First-principles data

cubic Cl8InLi5 [No. 216]
functional: r2SCAN+SOC
valence-band spin splitting: 0.00 meV
SOC-induced conduction-band spin splitting: 0.00 meV

orthorhombic Ge2MgSe3 [No. 71]
functional: r2SCAN+SOC
valence-band spin splitting: 0.00 meV
k-linear spin-splitting coefficient of the valence band: 0.00 eV Å
SOC-induced conduction-band spin splitting: 0.00 meV
conduction-band spin-splitting coefficient α: 0.00 eV Å

h-BN-type zinc oxide [No. 194]
functional: r2SCAN+SOC
valence-band spin splitting: 0.00 meV
k-linear spin-splitting coefficient of the valence band: 0.00 eV Å
SOC-induced conduction-band spin splitting: 0.00 meV
conduction-band spin-splitting coefficient α: 0.00 eV Å

AgBiTe2 [Pnma]
functional: r2SCAN+SOC
valence-band spin splitting: 0.00 meV
k-linear spin-splitting coefficient of the valence band: 0.00 eV Å
SOC-induced conduction-band spin splitting: 0.00 meV
conduction-band spin-splitting coefficient α: 0.00 eV Å

double perovskite Ba2LiO6Re
functional: r2SCAN+SOC
valence-band spin splitting: 0.00 meV
k-linear spin-splitting coefficient of the valence band: 0.00 eV Å
SOC-induced conduction-band spin splitting: 0.00 meV
conduction-band spin-splitting coefficient α: 0.00 eV Å

orthorhombic B14BeMg [No. 74]
functional: r2SCAN+SOC
valence-band spin splitting: 0.00 meV
k-linear spin-splitting coefficient of the valence band: 0.00 eV Å
SOC-induced conduction-band spin splitting: 0.00 meV
conduction-band spin-splitting coefficient α: 0.00 eV Å

orthorhombic B3FO10Pb6 [No. 57]
functional: r2SCAN+SOC
valence-band spin splitting: 0.00 meV
k-linear spin-splitting coefficient of the valence band: 0.00 eV Å
SOC-induced conduction-band spin splitting: 0.00 meV
conduction-band spin-splitting coefficient α: 0.00 eV Å

cubic Cs3S3Sb [No. 198]
functional: r2SCAN+SOC
valence-band spin splitting: 0.00 meV
k-linear spin-splitting coefficient of the valence band: 0.06 eV Å
SOC-induced conduction-band spin splitting: 17 meV

cubic Ba4P4Ti [No. 218]
functional: r2SCAN+SOC
valence-band spin splitting: 0.00 meV
SOC-induced conduction-band spin splitting: 0.00 meV

monoclinic FeSSe [No. 14]
functional: r2SCAN+SOC
valence-band spin splitting: 0.00 meV
k-linear spin-splitting coefficient of the valence band: 0.00 eV Å
SOC-induced conduction-band spin splitting: 0.00 meV
conduction-band spin-splitting coefficient α: 0.00 eV Å

monoclinic C8H16HgN6S2 [No. 15]
functional: r2SCAN+SOC
valence-band spin splitting: 0.00 meV
k-linear spin-splitting coefficient of the valence band: 0.00 eV Å
SOC-induced conduction-band spin splitting: 0.00 meV
conduction-band spin-splitting coefficient α: 0.00 eV Å

Fr2PoO3 [P-3]
functional: r2SCAN+SOC
valence-band spin splitting: 0.00 meV
k-linear spin-splitting coefficient of the valence band: 0.00 eV Å
SOC-induced conduction-band spin splitting: 0.00 meV
conduction-band spin-splitting coefficient α: 0.00 eV Å